Relaxed structures from a DFT study of vanadium (V, which isn't a vacancy) on B's site in Al7BN8 (Cm)

They can include metastable forms and reference structures, such as a clean host or a free molecule. Learned potentials proposed many of the starting structures, and made any amorphous part.

A periodic cell (Al42B5N48V, charge +1, net moment 1 μB), relaxed in HSE06:
96
Lattice="9.7657 0 0.0055 4.8829 -9.1373 0.0027 -0.0177 0 -10.5579" pbc="T T T"
Al 5.002 -6.084 -10.543
N 12.898 -6.094 -10.538
Al 9.885 -3.055 -10.54
N 8.015 -3.045 -10.541
N 3.121 -0.001 -10.528
Al 5.006 -0.001 -10.543
Al 7.357 -7.601 -9.721
N 10.386 -7.586 -9.662
Al 12.258 -7.587 -9.67
Al 2.484 -4.619 -9.65
N 5.502 -1.553 -9.665
Al 7.374 -1.553 -9.672
Al 2.475 -1.539 -9.723
N 5.48 -7.636 -9.633
N 10.368 -4.596 -9.628
N 5.486 -4.543 -9.63
Al 7.367 -4.521 -9.647
N 10.364 -1.502 -9.63
Al 4.891 -7.573 -7.871
N 7.996 -7.557 -7.918
Al 9.915 -7.57 -7.886
Al 4.949 -4.59 -7.858
Al 9.832 -4.549 -7.855
N 3.113 -1.583 -7.92
Al 5.032 -1.569 -7.888
Al 9.774 -1.566 -7.868
N 12.753 -7.49 -7.799
N 3.033 -4.744 -7.798
N 7.917 -4.396 -7.794
N 7.869 -1.649 -7.802
N 5.542 -6.101 -6.995
N 10.598 -6.069 -7
B 12.217 -6.087 -6.994
Al 7.377 -6.01 -6.982
Al 2.494 -3.13 -6.986
N 5.716 -3.069 -7.004
B 7.334 -3.051 -6.996
N 10.425 -3.038 -6.992
N 0.679 -0.001 -7.009
V 2.586 0 -6.998
N 5.46 -0.001 -6.989
Al 7.351 -0.001 -6.976
N 12.746 -6.096 -5.405
N 7.863 -3.044 -5.408
Al 4.877 -6.093 -5.276
N 8.011 -6.095 -5.257
Al 5.012 -3.054 -5.253
N 3.128 -3.044 -5.26
Al 9.76 -3.046 -5.273
Al 9.895 -6.086 -5.25
Al 0.065 -0.001 -5.214
N 3.015 -0.002 -5.178
Al 4.94 -0.001 -5.209
N 7.967 -0.001 -5.243
N 5.498 -4.599 -4.36
Al 7.38 -4.591 -4.363
Al 2.497 -4.548 -4.366
N 10.381 -4.539 -4.358
N 5.486 -7.592 -4.346
N 10.384 -7.621 -4.338
Al 12.26 -7.632 -4.346
Al 7.363 -7.528 -4.28
Al 2.48 -1.612 -4.283
N 5.502 -1.518 -4.341
Al 7.378 -1.507 -4.348
N 10.369 -1.546 -4.344
Al 4.954 -7.623 -2.561
Al 9.85 -7.594 -2.558
Al 4.963 -4.561 -2.581
Al 9.846 -4.577 -2.578
Al 4.967 -1.545 -2.561
Al 9.837 -1.515 -2.558
N 12.806 -7.748 -2.509
N 7.93 -7.465 -2.479
N 7.927 -4.697 -2.526
N 3.045 -4.443 -2.528
N 3.046 -1.675 -2.482
N 7.925 -1.392 -2.511
N 5.718 -6.088 -1.735
B 7.35 -6.073 -1.715
N 10.438 -6.081 -1.712
Al 12.275 -6.089 -1.703
B 2.467 -3.067 -1.718
N 5.556 -3.057 -1.715
Al 7.392 -3.05 -1.706
N 10.601 -3.05 -1.732
N 0.672 0 -1.715
Al 2.51 -0.001 -1.702
N 5.715 0 -1.739
B 7.346 -0.001 -1.723
N 2.985 -3.079 -0.151
N 7.868 -6.061 -0.148
N 7.874 -0.001 -0.134
Al 9.77 -6.082 -0.006
Al 4.888 -3.057 -0.009
Al 0.003 -0.001 -0.004

A periodic cell (Al42B5N48V, net moment 2 μB), relaxed in HSE06:
96
Lattice="9.7657 0 0.0055 4.8829 -9.1373 0.0027 -0.0177 0 -10.5579" pbc="T T T"
Al 5.003 -6.083 -10.541
N 12.898 -6.092 -10.538
Al 9.886 -3.056 -10.539
N 8.015 -3.047 -10.54
N 3.119 -0.001 -10.52
Al 5.005 -0.001 -10.542
Al 7.366 -7.586 -9.709
N 10.398 -7.587 -9.673
Al 12.262 -7.587 -9.667
Al 2.483 -1.553 -9.712
N 5.514 -1.552 -9.676
Al 7.379 -1.552 -9.67
N 5.481 -7.631 -9.636
Al 2.484 -4.618 -9.645
N 10.367 -4.598 -9.626
N 5.484 -4.541 -9.628
Al 7.367 -4.521 -9.641
N 10.365 -1.507 -9.634
N 8.018 -7.459 -7.957
N 3.136 -1.68 -7.96
Al 4.888 -7.59 -7.864
Al 9.896 -7.558 -7.896
Al 4.941 -4.591 -7.853
Al 9.824 -4.549 -7.85
Al 5.013 -1.582 -7.899
Al 9.771 -1.55 -7.862
N 12.741 -7.489 -7.8
N 3.027 -4.763 -7.794
N 7.911 -4.376 -7.791
N 7.857 -1.649 -7.803
N 5.536 -6.099 -6.996
N 10.6 -6.068 -6.998
B 12.214 -6.093 -7.002
Al 7.377 -6.003 -6.991
Al 2.494 -3.135 -6.994
N 5.717 -3.072 -7.002
B 7.331 -3.045 -7.005
N 10.419 -3.04 -6.994
N 0.602 -0.002 -7.017
V 2.616 0 -7.022
N 5.43 -0.001 -6.991
Al 7.336 -0.001 -6.974
N 12.751 -6.097 -5.4
N 7.868 -3.042 -5.403
Al 4.881 -6.096 -5.277
N 8.007 -6.097 -5.255
Al 9.891 -6.089 -5.252
Al 5.008 -3.05 -5.255
N 3.124 -3.043 -5.258
Al 9.764 -3.043 -5.274
Al 0.066 -0.001 -5.237
Al 4.924 -0.001 -5.19
N 7.955 -0.001 -5.238
N 3.056 -0.001 -5.088
N 5.499 -4.598 -4.361
Al 7.381 -4.592 -4.369
Al 2.499 -4.547 -4.371
N 10.382 -4.541 -4.358
N 5.482 -7.592 -4.345
Al 7.369 -7.55 -4.282
N 10.398 -7.611 -4.331
Al 12.265 -7.632 -4.345
Al 2.486 -1.589 -4.285
N 5.516 -1.528 -4.334
Al 7.382 -1.507 -4.347
N 10.365 -1.547 -4.343
Al 4.957 -7.625 -2.564
Al 9.848 -7.592 -2.561
Al 4.963 -4.563 -2.584
Al 9.846 -4.576 -2.581
Al 4.965 -1.548 -2.564
Al 9.841 -1.514 -2.562
N 12.809 -7.749 -2.502
N 7.927 -7.451 -2.468
N 7.928 -4.689 -2.53
N 3.046 -4.45 -2.533
N 3.044 -1.688 -2.471
N 7.927 -1.39 -2.505
N 5.715 -6.087 -1.735
B 7.355 -6.075 -1.712
N 10.44 -6.079 -1.712
Al 12.277 -6.09 -1.702
B 2.472 -3.065 -1.715
N 5.557 -3.059 -1.715
N 10.599 -3.051 -1.733
Al 7.394 -3.049 -1.704
N 0.677 0 -1.715
Al 2.515 -0.001 -1.699
N 5.713 -0.001 -1.74
B 7.35 -0.001 -1.72
N 7.867 -6.052 -0.158
N 2.985 -3.088 -0.161
N 7.884 -0.001 -0.134
Al 9.769 -6.084 -0.004
Al 4.886 -3.055 -0.007
Al 0.015 -0.001 0

A periodic cell (Al42B5N48V, charge -1, net moment 3 μB), relaxed in HSE06:
96
Lattice="9.7657 0 0.0055 4.8829 -9.1373 0.0027 -0.0177 0 -10.5579" pbc="T T T"
Al 0.005 -0.001 -10.555
Al 5.005 -6.081 -10.538
N 12.899 -6.086 -10.536
N 8.015 -3.054 -10.539
Al 9.886 -3.061 -10.537
N 3.125 -0.001 -10.535
Al 5.007 -0.001 -10.544
Al 7.368 -7.595 -9.692
N 10.417 -7.592 -9.684
Al 12.273 -7.587 -9.665
Al 7.388 -1.553 -9.67
Al 2.481 -1.548 -9.705
N 5.533 -1.548 -9.689
N 5.476 -7.628 -9.638
Al 2.484 -4.61 -9.639
N 10.363 -4.604 -9.623
N 5.48 -4.536 -9.626
Al 7.366 -4.53 -9.633
N 10.357 -1.513 -9.639
N 8.062 -7.345 -8.02
N 3.174 -1.797 -8.031
Al 4.897 -7.608 -7.854
Al 9.89 -7.547 -7.908
Al 5.009 -1.597 -7.914
Al 9.775 -1.539 -7.857
N 12.735 -7.491 -7.799
N 3.025 -4.785 -7.789
Al 4.937 -4.591 -7.849
Al 9.815 -4.556 -7.846
N 7.905 -4.358 -7.782
N 7.849 -1.651 -7.804
N 5.535 -6.099 -6.996
N 10.608 -6.068 -6.994
B 12.215 -6.1 -7.007
Al 7.379 -6.006 -6.996
Al 2.495 -3.148 -7.007
N 5.723 -3.074 -6.998
B 7.331 -3.043 -7.01
N 10.417 -3.044 -6.996
N 0.548 -0.008 -7.012
V 2.68 -0.015 -7.04
N 5.406 -0.005 -6.991
Al 7.334 -0.003 -6.97
N 12.756 -6.097 -5.395
N 7.873 -3.037 -5.398
Al 4.883 -6.098 -5.279
N 8.005 -6.09 -5.251
Al 9.888 -6.09 -5.255
N 3.119 -3.04 -5.261
Al 5.004 -3.046 -5.259
Al 9.766 -3.039 -5.277
Al 4.95 -9.136 -5.246
Al 9.792 -9.135 -5.17
N 7.943 0 -5.227
N 7.958 -9.131 -4.97
N 5.497 -4.595 -4.363
Al 7.38 -4.586 -4.372
Al 2.498 -4.547 -4.376
N 10.382 -4.54 -4.36
N 5.473 -7.589 -4.34
Al 7.365 -7.55 -4.278
N 10.406 -7.601 -4.328
Al 12.267 -7.629 -4.341
Al 2.483 -1.581 -4.276
N 5.521 -1.533 -4.331
Al 7.383 -1.507 -4.343
N 10.359 -1.546 -4.338
Al 4.957 -7.622 -2.562
Al 9.839 -7.587 -2.564
Al 4.96 -4.563 -2.586
Al 9.842 -4.575 -2.584
Al 4.958 -1.549 -2.566
Al 9.84 -1.514 -2.56
N 12.809 -7.749 -2.496
N 7.92 -7.428 -2.459
N 7.926 -4.677 -2.535
N 3.044 -4.459 -2.54
N 3.039 -1.704 -2.463
N 7.927 -1.388 -2.499
Al 7.402 -9.134 -1.708
N 5.71 -6.082 -1.735
B 7.357 -6.074 -1.706
N 10.436 -6.076 -1.709
Al 12.274 -6.09 -1.699
B 2.474 -3.065 -1.712
N 5.553 -3.06 -1.712
N 10.593 -3.055 -1.734
Al 7.391 -3.048 -1.701
N 0.679 0.001 -1.718
N 5.711 0.001 -1.746
B 7.35 0.001 -1.718
N 7.859 -6.05 -0.169
N 2.976 -3.091 -0.177
N 7.893 -0.001 -0.137
Al 9.759 -6.093 0.001
Al 4.876 -3.048 -0.002

A periodic cell (Al42B5N48V, charge -2, net moment 4 μB), relaxed in HSE06:
96
Lattice="9.7657 0 0.0055 4.8829 -9.1373 0.0027 -0.0177 0 -10.5579" pbc="T T T"
Al 4.844 -3.037 -10.552
Al 0.008 -0.001 -10.553
Al 5.005 -6.075 -10.537
Al 9.727 -6.102 -10.549
N 12.896 -6.076 -10.53
N 8.013 -3.063 -10.534
Al 9.888 -3.064 -10.535
Al 5.016 -0.001 -10.55
Al 7.366 -7.634 -9.66
N 10.427 -7.595 -9.688
Al 12.277 -7.583 -9.663
Al 7.396 -1.556 -9.666
Al 2.484 -1.506 -9.665
N 5.546 -1.544 -9.692
N 5.464 -7.622 -9.643
Al 2.481 -4.594 -9.627
N 10.356 -4.609 -9.619
N 5.473 -4.529 -9.622
Al 7.363 -4.544 -9.625
N 10.348 -1.517 -9.641
N 3.225 -1.904 -8.05
N 8.104 -7.24 -8.043
Al 4.892 -7.599 -7.856
Al 9.899 -7.541 -7.907
Al 5.019 -1.6 -7.911
Al 9.777 -1.538 -7.853
N 12.73 -7.483 -7.8
N 3.016 -4.8 -7.775
Al 4.922 -4.574 -7.843
Al 9.805 -4.565 -7.841
N 7.898 -4.34 -7.773
N 7.848 -1.655 -7.804
V 2.649 -0.007 -7.159
N 5.529 -6.087 -6.996
N 10.616 -6.067 -6.986
B 12.214 -6.1 -7.012
Al 7.375 -5.991 -6.984
Al 2.492 -3.147 -6.987
N 5.734 -3.073 -6.989
N 10.412 -3.052 -6.995
B 7.331 -3.04 -7.014
N 0.477 0.001 -7.02
N 5.426 -0.002 -7.002
Al 7.353 -0.001 -6.97
N 12.761 -6.104 -5.38
N 7.878 -3.035 -5.384
Al 4.883 -6.099 -5.277
Al 9.889 -6.092 -5.253
Al 5.006 -3.047 -5.256
Al 9.767 -3.041 -5.275
Al 0.075 -0.001 -5.255
N 8.009 -6.075 -5.244
N 3.127 -3.064 -5.247
Al 4.896 -0.001 -5.191
N 7.945 -0.001 -5.217
N 3.094 0.001 -4.944
Al 2.5 -4.557 -4.365
N 5.502 -4.596 -4.356
Al 7.383 -4.581 -4.363
N 10.385 -4.543 -4.353
N 5.475 -7.589 -4.342
Al 7.37 -7.56 -4.306
N 10.409 -7.603 -4.331
Al 12.267 -7.632 -4.337
Al 2.487 -1.578 -4.311
N 5.527 -1.536 -4.334
Al 7.385 -1.507 -4.34
N 10.358 -1.549 -4.34
Al 4.961 -7.623 -2.565
Al 9.83 -7.591 -2.572
Al 4.957 -4.562 -2.582
Al 9.839 -4.577 -2.579
Al 4.946 -1.548 -2.575
Al 9.845 -1.516 -2.563
N 12.812 -7.749 -2.491
N 7.912 -7.419 -2.471
N 7.926 -4.67 -2.53
N 3.044 -4.468 -2.533
N 3.029 -1.719 -2.476
N 7.93 -1.389 -2.494
N 5.716 -0.001 -1.753
N 5.703 -6.082 -1.735
B 7.356 -6.083 -1.703
N 10.43 -6.082 -1.706
Al 12.269 -6.091 -1.69
B 2.473 -3.056 -1.706
N 5.547 -3.056 -1.709
N 10.586 -3.057 -1.733
Al 7.387 -3.047 -1.694
N 0.681 0 -1.718
Al 2.524 -0.001 -1.734
B 7.353 -0.001 -1.719
N 7.847 -6.062 -0.172
N 2.964 -3.077 -0.177
N 7.897 -0.001 -0.137
N 3.163 -0.001 -0.016

A periodic cell (Al42B5N48V, charge +2), relaxed in DD-RSH-CAM:
96
Lattice="9.7657 0 0.0055 4.8829 -9.1373 0.0027 -0.0177 0 -10.5579" pbc="T T T"
Al 5 -6.08 -10.548
N 12.896 -6.095 -10.535
Al 9.883 -3.06 -10.545
N 8.013 -3.044 -10.538
N 3.122 -0.001 -10.532
Al 5.006 -0.001 -10.544
Al 7.351 -7.612 -9.74
Al 12.248 -7.585 -9.676
Al 2.48 -4.619 -9.655
Al 7.363 -4.52 -9.652
N 5.487 -1.552 -9.653
Al 7.364 -1.554 -9.679
Al 2.468 -1.528 -9.744
N 5.484 -7.636 -9.637
N 10.37 -7.587 -9.65
N 10.367 -4.595 -9.628
N 5.484 -4.545 -9.63
N 10.367 -1.503 -9.635
N 7.958 -7.628 -7.859
Al 9.938 -7.586 -7.874
Al 4.884 -7.54 -7.896
Al 4.949 -4.585 -7.861
Al 9.832 -4.555 -7.859
Al 5.055 -1.553 -7.877
Al 9.767 -1.6 -7.894
N 3.075 -1.512 -7.862
N 12.762 -7.492 -7.802
N 3.033 -4.732 -7.8
N 7.916 -4.408 -7.796
N 7.878 -1.647 -7.806
N 5.54 -6.098 -6.995
N 10.592 -6.074 -6.999
B 12.217 -6.085 -6.985
Al 7.365 -5.992 -6.957
Al 2.482 -3.146 -6.96
N 5.709 -3.064 -7.003
B 7.334 -3.052 -6.988
N 10.422 -3.041 -6.992
N 0.739 -0.002 -7.019
V 2.532 -0.002 -7.012
N 5.497 -0.001 -6.991
Al 7.369 -0.001 -6.976
N 12.746 -6.096 -5.403
N 7.864 -3.043 -5.406
Al 4.875 -6.089 -5.273
N 8.015 -6.091 -5.252
Al 9.758 -3.05 -5.27
N 3.132 -3.048 -5.255
N 3.017 -0.001 -5.276
Al 9.898 -6.084 -5.244
Al 5.015 -3.056 -5.247
Al 0.069 -0.001 -5.184
Al 4.97 -0.001 -5.226
N 7.985 -0.001 -5.248
N 5.496 -7.592 -4.351
N 5.498 -4.6 -4.357
Al 7.378 -4.589 -4.355
Al 2.495 -4.55 -4.358
N 10.381 -4.539 -4.355
N 10.381 -7.625 -4.341
Al 12.26 -7.635 -4.347
Al 7.364 -7.513 -4.283
Al 2.481 -1.627 -4.286
N 5.499 -1.514 -4.345
Al 7.377 -1.504 -4.349
N 10.379 -1.547 -4.348
Al 4.954 -7.624 -2.56
Al 9.853 -7.597 -2.558
Al 4.964 -4.558 -2.577
Al 9.846 -4.581 -2.575
Al 4.971 -1.542 -2.561
Al 9.837 -1.515 -2.557
N 12.807 -7.745 -2.514
N 7.931 -7.475 -2.49
N 7.926 -4.697 -2.521
N 3.044 -4.442 -2.524
N 3.048 -1.665 -2.493
N 7.925 -1.395 -2.516
N 5.719 -6.09 -1.737
B 7.346 -6.071 -1.715
N 10.439 -6.085 -1.712
Al 12.274 -6.089 -1.699
B 2.463 -3.069 -1.718
N 5.556 -3.053 -1.715
Al 7.391 -3.05 -1.702
N 10.602 -3.049 -1.734
N 0.672 0 -1.716
Al 2.507 -0.001 -1.707
N 5.715 0 -1.737
B 7.344 -0.001 -1.725
N 7.872 -6.068 -0.136
N 2.989 -3.072 -0.138
N 7.871 -0.001 -0.129
Al 9.773 -6.08 -0.008
Al 4.89 -3.059 -0.011
Al 9.763 -0.001 -0.005

A periodic cell (Al42B5N48V, charge +1, net moment 1 μB), relaxed in DD-RSH-CAM:
96
Lattice="9.7657 0 0.0055 4.8829 -9.1373 0.0027 -0.0177 0 -10.5579" pbc="T T T"
Al 5.001 -6.084 -10.542
N 12.896 -6.094 -10.538
Al 9.883 -3.055 -10.539
N 8.013 -3.045 -10.54
N 3.121 -0.001 -10.527
Al 5.006 -0.001 -10.542
Al 7.358 -7.601 -9.72
N 10.385 -7.586 -9.661
Al 12.255 -7.586 -9.67
Al 2.482 -4.62 -9.652
N 5.502 -1.553 -9.664
Al 7.372 -1.554 -9.673
Al 2.475 -1.538 -9.723
N 5.481 -7.635 -9.633
N 10.368 -4.595 -9.628
N 5.485 -4.543 -9.631
Al 7.366 -4.52 -9.649
N 10.364 -1.504 -9.63
Al 4.891 -7.573 -7.871
N 7.995 -7.562 -7.915
Al 9.915 -7.571 -7.886
Al 4.95 -4.592 -7.858
Al 9.834 -4.548 -7.855
N 3.112 -1.578 -7.918
Al 5.032 -1.568 -7.889
Al 9.774 -1.566 -7.869
N 12.755 -7.492 -7.801
N 3.034 -4.74 -7.799
N 7.917 -4.401 -7.796
N 7.871 -1.647 -7.804
N 5.542 -6.101 -6.995
N 10.596 -6.07 -7.001
B 12.216 -6.086 -6.994
Al 7.377 -6.011 -6.981
Al 2.494 -3.128 -6.985
N 5.714 -3.069 -7.004
B 7.333 -3.053 -6.996
N 10.425 -3.038 -6.993
N 0.678 -0.001 -7.008
V 2.581 0 -6.998
N 5.462 -0.001 -6.99
Al 7.352 -0.001 -6.975
N 12.749 -6.095 -5.402
N 7.866 -3.044 -5.405
Al 4.879 -6.093 -5.276
N 8.01 -6.095 -5.257
Al 5.011 -3.053 -5.253
N 3.127 -3.044 -5.26
Al 9.762 -3.046 -5.273
Al 9.894 -6.086 -5.249
Al 0.063 -0.001 -5.213
N 3.017 -0.001 -5.184
Al 4.942 -0.001 -5.209
N 7.967 -0.001 -5.242
N 5.497 -4.598 -4.361
Al 7.378 -4.593 -4.364
Al 2.496 -4.547 -4.366
N 10.38 -4.541 -4.358
N 5.486 -7.593 -4.346
N 10.384 -7.621 -4.338
Al 12.259 -7.633 -4.347
Al 7.363 -7.529 -4.282
Al 2.48 -1.611 -4.285
N 5.502 -1.518 -4.341
Al 7.376 -1.506 -4.35
N 10.369 -1.546 -4.344
Al 4.955 -7.624 -2.561
Al 9.852 -7.593 -2.559
Al 4.965 -4.561 -2.581
Al 9.847 -4.578 -2.579
Al 4.968 -1.546 -2.562
Al 9.838 -1.514 -2.558
N 12.807 -7.745 -2.511
N 7.93 -7.468 -2.482
N 7.928 -4.695 -2.526
N 3.045 -4.445 -2.529
N 3.046 -1.672 -2.485
N 7.925 -1.395 -2.513
N 5.717 -6.088 -1.734
B 7.35 -6.074 -1.713
N 10.439 -6.082 -1.713
Al 12.274 -6.089 -1.701
B 2.467 -3.066 -1.716
N 5.556 -3.057 -1.716
Al 7.391 -3.05 -1.704
N 10.599 -3.05 -1.731
N 0.672 0 -1.715
Al 2.508 -0.001 -1.7
N 5.713 0 -1.738
B 7.346 -0.001 -1.722
N 7.87 -6.063 -0.145
N 2.988 -3.078 -0.148
N 7.877 -0.001 -0.131
Al 9.772 -6.082 -0.007
Al 4.89 -3.057 -0.01
Al 0.005 -0.001 -0.004

A periodic cell (Al42B5N48V, net moment 2 μB), relaxed in DD-RSH-CAM:
96
Lattice="9.7657 0 0.0055 4.8829 -9.1373 0.0027 -0.0177 0 -10.5579" pbc="T T T"
Al 5.002 -6.084 -10.541
N 12.896 -6.093 -10.537
Al 9.885 -3.055 -10.538
N 8.014 -3.046 -10.54
N 3.118 -0.001 -10.518
Al 5.004 -0.001 -10.54
Al 7.368 -7.584 -9.707
N 10.397 -7.587 -9.673
Al 12.259 -7.587 -9.668
Al 2.486 -1.555 -9.71
N 5.514 -1.552 -9.676
Al 7.376 -1.552 -9.671
N 5.483 -7.631 -9.635
Al 2.483 -4.619 -9.647
N 10.367 -4.597 -9.626
N 5.485 -4.542 -9.629
Al 7.367 -4.52 -9.644
N 10.366 -1.508 -9.633
N 8.02 -7.459 -7.957
N 3.137 -1.68 -7.96
Al 4.883 -7.589 -7.865
Al 9.895 -7.558 -7.896
Al 4.943 -4.593 -7.854
Al 9.826 -4.547 -7.851
Al 5.012 -1.582 -7.899
Al 9.766 -1.551 -7.863
N 12.739 -7.49 -7.803
N 3.028 -4.761 -7.796
N 7.911 -4.379 -7.792
N 7.855 -1.648 -7.806
N 5.538 -6.101 -6.997
N 10.598 -6.067 -6.999
B 12.212 -6.091 -7.003
Al 7.379 -6.004 -6.993
Al 2.496 -3.135 -6.996
N 5.716 -3.072 -7.002
B 7.329 -3.047 -7.005
N 10.421 -3.038 -6.995
N 0.586 -0.002 -7.017
V 2.595 0 -7.019
N 5.431 -0.001 -6.992
Al 7.337 -0.001 -6.973
N 12.754 -6.097 -5.398
N 7.872 -3.042 -5.401
Al 4.883 -6.096 -5.277
N 8.006 -6.097 -5.255
Al 9.89 -6.089 -5.251
Al 5.008 -3.05 -5.254
N 3.123 -3.042 -5.258
Al 9.766 -3.043 -5.275
Al 0.058 -0.001 -5.236
Al 4.926 -0.001 -5.188
N 7.95 -0.001 -5.236
N 3.062 -0.001 -5.087
N 5.5 -4.597 -4.361
Al 7.381 -4.593 -4.37
Al 2.498 -4.546 -4.372
N 10.383 -4.542 -4.359
N 5.484 -7.594 -4.347
Al 7.372 -7.554 -4.281
N 10.398 -7.61 -4.331
Al 12.262 -7.632 -4.345
Al 2.489 -1.586 -4.284
N 5.516 -1.529 -4.333
Al 7.38 -1.507 -4.348
N 10.367 -1.545 -4.344
Al 4.959 -7.626 -2.565
Al 9.849 -7.591 -2.56
Al 4.965 -4.563 -2.584
Al 9.848 -4.577 -2.582
Al 4.967 -1.549 -2.563
Al 9.843 -1.513 -2.563
N 12.811 -7.746 -2.504
N 7.928 -7.454 -2.469
N 7.93 -4.687 -2.532
N 3.047 -4.452 -2.534
N 3.045 -1.685 -2.472
N 7.929 -1.393 -2.507
N 5.715 -6.088 -1.734
B 7.356 -6.076 -1.71
N 10.441 -6.079 -1.712
Al 12.277 -6.089 -1.701
B 2.473 -3.063 -1.713
N 5.558 -3.06 -1.715
N 10.598 -3.051 -1.731
Al 7.394 -3.05 -1.704
N 0.678 -0.001 -1.715
Al 2.514 -0.001 -1.695
N 5.712 -0.001 -1.739
B 7.351 -0.001 -1.718
N 7.87 -6.052 -0.156
N 2.988 -3.087 -0.159
N 7.887 -0.001 -0.131
Al 9.771 -6.083 -0.006
Al 4.888 -3.056 -0.009
Al 0.017 -0.001 0

A periodic cell (Al42B5N48V, charge -1, net moment 3 μB), relaxed in DD-RSH-CAM:
96
Lattice="9.7657 0 0.0055 4.8829 -9.1373 0.0027 -0.0177 0 -10.5579" pbc="T T T"
Al 0.008 0 -10.555
Al 5.003 -6.083 -10.538
N 12.897 -6.088 -10.536
N 8.013 -3.052 -10.539
Al 9.884 -3.059 -10.538
N 3.121 -0.001 -10.527
Al 5.005 -0.001 -10.542
Al 7.37 -7.584 -9.696
N 10.414 -7.591 -9.685
Al 12.267 -7.586 -9.668
Al 2.483 -1.56 -9.712
Al 7.383 -1.553 -9.673
N 5.531 -1.549 -9.691
N 5.478 -7.627 -9.637
Al 2.483 -4.613 -9.641
N 10.363 -4.601 -9.623
N 5.48 -4.539 -9.626
Al 7.365 -4.526 -9.635
N 10.359 -1.514 -9.638
N 8.064 -7.339 -8.027
N 3.177 -1.809 -8.044
Al 4.889 -7.607 -7.854
Al 9.887 -7.545 -7.908
Al 5.008 -1.601 -7.916
Al 9.766 -1.541 -7.857
N 12.729 -7.491 -7.804
N 3.025 -4.786 -7.791
Al 4.937 -4.593 -7.85
Al 9.816 -4.553 -7.846
N 7.904 -4.36 -7.784
N 7.844 -1.651 -7.809
N 5.536 -6.101 -6.998
N 10.606 -6.068 -6.995
B 12.213 -6.099 -7.009
Al 7.382 -6.008 -7
Al 2.497 -3.149 -7.013
N 5.721 -3.076 -6.999
B 7.329 -3.045 -7.011
N 10.418 -3.043 -6.998
N 0.518 -0.008 -7.015
V 2.67 -0.017 -7.024
N 5.405 -0.006 -6.99
Al 7.336 -0.003 -6.969
N 12.759 -6.096 -5.393
N 7.877 -3.037 -5.396
Al 4.886 -6.099 -5.28
N 8.005 -6.091 -5.252
Al 9.888 -6.089 -5.254
N 3.119 -3.037 -5.263
Al 5.005 -3.046 -5.258
Al 9.77 -3.037 -5.278
Al 4.941 -9.136 -5.247
Al 9.799 -9.134 -5.163
N 7.936 0 -5.223
N 7.973 -9.129 -4.944
N 5.498 -4.595 -4.363
Al 7.38 -4.587 -4.375
Al 2.498 -4.545 -4.38
N 10.383 -4.54 -4.36
N 5.475 -7.591 -4.34
Al 7.368 -7.551 -4.274
N 10.409 -7.597 -4.325
Al 12.266 -7.627 -4.341
Al 2.487 -1.578 -4.271
N 5.523 -1.537 -4.328
Al 7.381 -1.508 -4.343
N 10.361 -1.543 -4.34
Al 4.958 -7.623 -2.563
Al 9.841 -7.584 -2.563
Al 4.962 -4.563 -2.587
Al 9.844 -4.574 -2.585
Al 4.961 -1.552 -2.564
Al 9.842 -1.513 -2.562
N 12.81 -7.746 -2.497
N 7.922 -7.429 -2.456
N 7.928 -4.675 -2.539
N 3.046 -4.461 -2.544
N 3.041 -1.702 -2.46
N 7.928 -1.39 -2.5
Al 7.4 -9.134 -1.702
N 10.592 -9.136 -1.741
N 5.71 -6.082 -1.734
B 7.359 -6.073 -1.703
N 10.439 -6.074 -1.71
Al 12.275 -6.089 -1.699
B 2.475 -3.065 -1.71
N 5.556 -3.062 -1.713
N 10.593 -3.054 -1.733
Al 7.392 -3.048 -1.701
N 0.679 0.001 -1.718
B 7.351 0.001 -1.717
N 7.863 -6.045 -0.168
N 2.98 -3.096 -0.178
N 7.896 -0.001 -0.133
Al 9.763 -6.09 -0.001
Al 4.88 -3.051 -0.005
